First-principles data

Measurements on unstrained Fe0.5Ni0.5 (alloy, Fm-3m) find an ordered moment of 2.54 μB (single crystal, for Fe, 300 K, disordered, neutron scattering). At the GGA-PBEsol level, tetrataenite (NiFe) (+2.25% shear deformation between [100] and [001]) shows an electronic density of states near the Fermi level (within about 0.2 eV) of 0.646 states/eV per atom, an average Fermi velocity of 4.507 10⁵ m/s, a spin polarization near the Fermi level of -31.17 %, a maximum site-projected spin moment of 2.532 Bohr magnetons, an energy difference ΔE with respect to the unstrained lattice of 2.498 meV per atom and a shear stress of 3.293 GPa.
At the HISS level, HfZrTaTe₆ in Cm shows an electronic density of states near the Fermi level (within about 0.2 eV) of 0.317 states/eV per atom.
At the r2SCAN+rVV10 level, NiPtPd4Au2 in I4/mmm shows an electronic density of states near the Fermi level (within about 0.2 eV) of 0.930 states/eV per atom, a spin polarization near the Fermi level of -40.32 % and a maximum site-projected spin moment of 1.116 Bohr magnetons.
At the r²SCAN level, Nb5V2 in I4/mmm (-2.4% biaxial strain in the (001) plane) (remark: doubtful: the average over energy may be far from the value at the Fermi level itself, and can even change the other way) shows an electronic density of states near the Fermi level (within about 0.2 eV) of 1.426 states/eV per atom.
At the r²SCAN level, TaNbNi in P4/nmm shows an electronic density of states near the Fermi level (within about 0.2 eV) of 0.842 states/eV per atom.
At the r²SCAN level, Ni₂AgSn₆ in C2/m (+0.75% (001) biaxial strain) shows an electronic density of states near the Fermi level (within about 0.2 eV) of 0.441 states/eV per atom, an energy difference ΔE with respect to the unstrained lattice of 0.419 meV per atom and an average in-plane normal stress (+ tensile, − compressive) of 0.453 GPa.
According to vdW-DF2, Ag₈Ga in I4/mmm (remark: doubtful) has an electronic density of states near the Fermi level (within about 0.2 eV) of 0.341 states/eV per atom.
According to r²SCAN, L12 TaCo₃ (-1.5% strain applied along the [111] axis) has an electronic density of states near the Fermi level (within about 0.2 eV) of 0.710 states/eV per atom, an average Fermi velocity of 2.964 10⁵ m/s, an energy difference ΔE with respect to the unstrained lattice of 3.977 meV per atom and a longitudinal stress in uniaxial tension (+) or compression (−) of -7.143 GPa.
According to HSE12s+SOC, IrNiCu₂ in C2/m (-2% (100) biaxial strain) has an electronic density of states near the Fermi level (within about 0.2 eV) of 0.319 states/eV per atom and an average Fermi velocity of 5.790 10⁵ m/s.
At the r²SCAN level, In₇Te in Fm3̄m (-1.5% strain applied along the [110] axis) (remark: doubtful: the k-mesh, or the interpolation on it, may be too coarse) shows an electronic density of states near the Fermi level (within about 0.2 eV) of 0.352 states/eV per atom, an energy difference ΔE with respect to the unstrained lattice of 0.420 meV per atom and a longitudinal stress in uniaxial tension (+) or compression (−) of -0.458 GPa.
At the WC level, CoNiP in P4/nmm ((100) in-plane biaxial strain of +3%, no out-of-plane cell relaxation) (remark: doubtful: the average over energy may be far from the value at the Fermi level itself, and can even change the other way) shows an electronic density of states near the Fermi level (within about 0.2 eV) of 0.268 states/eV per atom.
At the optPBE-vdW level, Sr₂ZrPd₃Sb₄ in P4̄m2 shows an electronic density of states near the Fermi level (within about 0.2 eV) of 0.420 states/eV per atom.
According to r²SCAN, Co₄Ni in Immm (-1.6% (100) biaxial strain) has an electronic density of states near the Fermi level (within about 0.2 eV) of 0.882 states/eV per atom, a spin polarization near the Fermi level of -69.80 % and a maximum site-projected spin moment of 1.897 Bohr magnetons.
According to WC, Ba₄Ga₃Pb in Pmm2 (in the unit cell of Ba₄Ga₃Ge) has an electronic density of states near the Fermi level (within about 0.2 eV) of 0.983 states/eV per atom.
At the r²SCAN level, SrEuAg4Sn4 in P4mm (remark: doubtful) shows an electronic density of states near the Fermi level (within about 0.2 eV) of 0.734 states/eV per atom.
According to DFT-LDA, PdGeSe4 in P2/m (+2% biaxial strain in the (100) plane) has an electronic density of states near the Fermi level (within about 0.2 eV) of 0.264 states/eV per atom.
At the AM05 level, IrPt₈ in I4/mmm shows an electronic density of states near the Fermi level (within about 0.2 eV) of 1.772 states/eV per atom.
According to OFR2, B₄N₂PSb in R3m has an electronic density of states near the Fermi level (within about 0.2 eV) of 0.144 states/eV per atom.
At the r2SCAN+rVV10 level, Ni2S3 in R-3m (at 4.5 GPa) shows an electronic density of states near the Fermi level (within about 0.2 eV) of 0.329 states/eV per atom.
At the r²SCAN level, YPtPO in P4/nmm (in the unit cell of LaPtPO) shows an electronic density of states near the Fermi level (within about 0.2 eV) of 0.304 states/eV per atom.
At the WC level, niccolite (NiAs) ((101̄0) in-plane biaxial strain of +3%, no out-of-plane cell relaxation) shows an electronic density of states near the Fermi level (within about 0.2 eV) of 0.619 states/eV per atom, an average Fermi velocity of 5.217 10⁵ m/s, an energy difference ΔE with respect to the unstrained lattice of 24.23 meV per atom and an average in-plane normal stress (+ tensile, − compressive) of 8.606 GPa.
According to MS1, Ba₂CaTaO₆ in C2/m ((001) in-plane biaxial strain of +1%, no out-of-plane cell relaxation) has an electronic density of states near the Fermi level (within about 0.2 eV) of 0.937 states/eV per atom, an energy difference ΔE with respect to the unstrained lattice of 1.940 meV per atom and an average in-plane normal stress (+ tensile, − compressive) of 2.273 GPa.
At the GGA-PBEsol level, YCrPt₆ in P4/mmm shows an electronic density of states near the Fermi level (within about 0.2 eV) of 1.118 states/eV per atom, a spin polarization near the Fermi level of 49.94 %, a maximum site-projected spin moment of 2.638 Bohr magnetons, an orbital moment m_orb of the most strongly magnetic element of 0.137 Bohr magnetons, a G_VRH of 83.45 GPa and a modulus of elasticity (Hill average) of 222.4 GPa.
At the DFT-LDA level, MnRu4CuGa2 in P4/mmm shows an electronic density of states near the Fermi level (within about 0.2 eV) of 0.941 states/eV per atom, a spin polarization near the Fermi level of 6.03 % and a maximum site-projected spin moment of 2.336 Bohr magnetons.
At the HSE level, InYSe₂ in C2/c (in the unit cell of InBiSe₂) shows an electronic density of states near the Fermi level (within about 0.2 eV) of 0.109 states/eV per atom.
According to GGA-PBEsol, In₄AlN₃P₂ in Cm has an electronic density of states near the Fermi level (within about 0.2 eV) of 0.049 states/eV per atom.
At the mBEEF level, NiMgAs in F4̄3m shows an electronic density of states near the Fermi level (within about 0.2 eV) of 0.501 states/eV per atom and an average Fermi velocity of 6.045 10⁵ m/s.
At the GGA-PBEsol level, Au₂AgCu₂In₂ in C2/m shows an electronic density of states near the Fermi level (within about 0.2 eV) of 0.271 states/eV per atom.
At the BEEF-vdW level, Zn₄Se₃ in R3̄m shows an electronic density of states near the Fermi level (within about 0.2 eV) of 0.391 states/eV per atom.
According to rev-vdW-DF2, TaMo₂S₅Te in P3m1 has an electronic density of states near the Fermi level (within about 0.2 eV) of 0.286 states/eV per atom, a G_VRH of 36.50 GPa, a modulus of elasticity (Hill average) of 89.61 GPa, an elastic stiffness coefficient c11 of 196.9 GPa, an elastic stiffness coefficient c12 of 53.47 GPa and an elastic stiffness coefficient c13 of 14.11 GPa.
At the GGA-PBEsol level, ordered SrRhGe₀.₅Si₀.₅ in P4mm (-1% (001) biaxial strain) shows an electronic density of states near the Fermi level (within about 0.2 eV) of 0.519 states/eV per atom and an average in-plane normal stress (+ tensile, − compressive) of -1.338 GPa.
At the HSEsol level, RuPtCu2Al2 in Fmm2 (on the lattice of RuCoCu2Al2) shows an electronic density of states near the Fermi level (within about 0.2 eV) of 0.514 states/eV per atom.